Within DFT-r2SCAN, the (110) surface plane of zinc-blende GaN (F-43m) is found to have an Ead (intact CH4, r2SCAN) of -0.13 eV.
Within DFT-r2SCAN, the (210) surface plane of NbPtGe (Pnma) is found to have an Ead (intact CH4, r2SCAN) of -0.24 eV.
Within DFT-r2SCAN, the (01-12) surface of PrAgGa2 (R-3m) is found to have an Ead (intact CH4, r2SCAN) of -0.27 eV.
The (100) surface plane of Cu2InAlS4 (I-4) was studied in DFT-r2SCAN, where its Ead (intact CH4, r2SCAN) equals -0.14 eV.